We ran PBEsol on Li2MgNi2 in R-3m, rhombohedral and found that its theoretical electronic band gap is 0.00 eV.

We ran r²SCAN on Ti2TaCN2 in I4/mmm and found that its G is 213 GPa and its Young's modulus is 519 GPa.

We ran r²SCAN on LiIn in Pm-3m and found that its D_calc is 5.28 g/cm^3, its E_hull (compound itself excluded from the hull) is 29 meV per atom, its E_coh is 2.33 eV per atom and its electronic density of states at the Fermi level N(E_F) is 0.28 per eV per atom. Experimentally, LiIn (Fd-3m) has a density of 5.158 g/cm³ (single crystal, 293 K).

We ran r²SCAN on NaFe6Co8Sb2 in P4/mmm, tetragonal and found that its weighted surface energy of the Wulff shape is 0.68 J/m2, its Wulff area fraction of the main facet family is 75 %, its Wulff shape flatness is 5.87, its elongation ratio of the Wulff shape is 1, its degree of sphericity of the equilibrium crystal habit is 0.58 and its energy of formation for a particle 5 nanometres in size is -0.018 eV per atom.

We ran r²SCAN on Hg2SiO4 in Fddd and found that its D_calc is 8.18 g/cm^3, its E_hull (compound itself excluded from the hull) is 15 meV per atom and its E_coh is 3.91 eV per atom.

We ran r²SCAN on Rb2PuO4 in I4/mmm, tetragonal and found that its average volume per atom is 18.5 A^3/atom.

When Ni4GaSi7 in R3m, rhombohedral is calculated with r²SCAN, the net spin moment is 0.00 μ_B/atom.

When Ag6Ti2SnS9 in R3, rhombohedral is calculated with r²SCAN, the B_0 is 72 GPa.

We ran r²SCAN on Y4Hg3F18 in I-43m, cubic and found that its average volume per atom is 12.4 A^3/atom.

When Rb2CuVTe2Se2 in Fdd2, orthorhombic is calculated with r2SCAN+rVV10, the G is 5 GPa and the Young's modulus is 15 GPa.

We ran r2SCAN with independent particles and HSE06's gap, at long wavelengths on wadsleyite (magnesium orthosilicate) (gap: HSE06, wavelength: 589, thickness: 500) and found that its n(0) (IPA) is 1.66 and its independent-particle birefringence Δn in the long-wavelength limit is 0.009. Experimentally, it has a refractive index of 1.702 (beta, mean index of birefringent phase). Experimentally, Mg2SiO4 (forsterite, Pnma) has a size of the birefringence of 0.035 (at 589 nm, gamma minus alpha).

We ran r²SCAN on RbKLi2Mn4As4 in P4/nmm, tetragonal and found that its E_f is -0.69 eV per atom.